reaction Cu(cod)* → Cu* + cod* on Al-terminated θ-CuAl2(001), cod: 1,5-cyclooctadiene
functional: rev-vdW-DF2
remark: the saddle has no imaginary mode on a rigid slab; the surface itself rearranges
Cu-C distance in the transition state (breaking bond): 2.88 Å
net Bader charge on the adsorbate in the transition state: -2.36 e
zero-point correction to the forward barrier: -0.01 eV